Calculations on a surface Zr atom (bonded to 6 O, and to N of the adsorbate; 1.5 Å below the adsorbate-free surface's top heavy atom; one of 2 alike) beside intact adsorbed HfCp(NMe2)3 on OH-terminated m-ZrO2(-111) (4.5 bridging OH nm⁻²) (coverage 0.75 per nm²) with HSE06 ΔSCF on r2SCAN+rVV10 geometries (remark: its lab check passed, but had no case like this; partly dissociated, with a bond stretched by over 18%; at best metastable, as a reacted form is lower; a bond of the surface opens; less sure, as electrons probably drifted into a level that the hole pulls down; less sure for a transition metal in a compound) yield a core-level Zr 3d5/2 binding-energy shift (relative to the substrate's own line) of 0.00 eV.